Computed values

At the r²SCAN+rVV10 level, LaAl3Te6 in C2/m shows a net magnetic moment μ of 0.0 Bohr magnetons per atom. At the r2SCAN level, zirconium tin selenide (ZrSnSe3) in #62 shows a net magnetic moment μ of 0.0 Bohr magnetons per atom. At the r²SCAN+rVV10 level, magnesium telluride in #217 shows a net magnetic moment μ of 0.0 Bohr magnetons per atom. At the r²SCAN+U level, vanadium ferrite in #74 shows a net magnetic moment μ of 1.0 Bohr magnetons per atom. When Fe2VO4 (spinel, Fd-3m) is measured, the saturation moment per atom is 0.103 μB (4.2 K). According to r2SCAN, intermetallic Fe6Be7 in #166 has a net magnetic moment μ of 1.1 Bohr magnetons per atom. According to r2SCAN, calcium lanthanum germanide (Ca2La3Ge5) in #63 (remark: the magnetic order is undecided) has a net magnetic moment μ of 0.0 Bohr magnetons per atom. At the r2SCAN level, (NO2)2Zr4(NO3)(PO4)2F11 in #1 shows a net magnetic moment μ of 0.0 Bohr magnetons per atom. According to r²SCANh, MgSO3·5H2O in #1 has a net magnetic moment μ of 0.0 Bohr magnetons per atom. At the r²SCAN+rVV10 level, GaSbO4 in P21212 shows a net magnetic moment μ of 0.0 Bohr magnetons per atom. At the r²SCAN+rVV10 level, AgBi2Te4 in P3m1 shows a net magnetic moment μ of 0.0 Bohr magnetons per atom. According to r²SCAN+rVV10, magnesium beryllium tungsten nitride (MgBe2WN4) in #121 has a net magnetic moment μ of 0.0 Bohr magnetons per atom. According to r²SCAN+rVV10, selenium(IV) oxide in #64 has a net magnetic moment μ of 0.0 Bohr magnetons per atom.